Simulation summary

Pt<sub>2</sub>B (space group P6<sub>3</sub>/mmc, no. 194) ([0001]–[11-20] shear strain: +1.12%) was studied in PET-OMat-S (machine-learned potential) (remark: without LO-TO splitting), where its highest Γ-point phonon frequency equals 475 1/cm.
Ba<sub>2</sub>CuO<sub>2</sub>F (space group R-3m, no. 166) was studied in PBEsol (remark: without LO-TO splitting), where its highest Γ-point phonon frequency equals 643 1/cm.
Cu<sub>4</sub>Zn<sub>3</sub>Al (space group I4/mmm, no. 139) was studied in HSE06 (remark: without LO-TO splitting), where its highest Γ-point phonon frequency equals 276 1/cm.
Within HSE06, FeIr<sub>7</sub> (space group Fm-3m, no. 225) (remark: not the ground state; without LO-TO splitting) is found to have a highest Γ-point phonon frequency of 216 1/cm.
Cu<sub>4</sub>Si (space group I4/m, no. 87) (+0.75% [001] uniaxial strain) was studied in HSE06 (remark: without LO-TO splitting), where its highest Γ-point phonon frequency equals 262 1/cm.
MgPb2SnS4 (space group C2/m) was studied in r2SCAN (remark: without LO-TO splitting), where its highest Γ-point phonon frequency equals 252 1/cm.
Within PBEsol, GaAl<sub>3</sub>SbAs<sub>3</sub> (space group P3m1, no. 156) (remark: without LO-TO splitting) is found to have a highest Γ-point phonon frequency of 365 1/cm.
Na2CaSnCl6 (space group R3) was studied in PBEsol (remark: without LO-TO splitting), where its highest Γ-point phonon frequency equals 231 1/cm.